[r²SCAN+rVV10] α-cristobalite SiO2(101) with 4.9 single silanols per nm², band of the skeletal bend at O bonded to C and Hf (mixed with the skeletal bend at Hf bonded to two Cl and four O; one mode per cell) at the reacting site after the step O-HfCl3* + HCOOH → O-HfCl2(O2CH)* + HCl (earlier: HfCl4 binds at O-H and loses Cl as HCl), 1.6 nm² cell (remark: such values missed their lab check in r2SCAN+rVV10; the product may have lower forms): harmonic wavenumber = 834 cm-1, harmonic wavenumber with D in place of H = 826 cm-1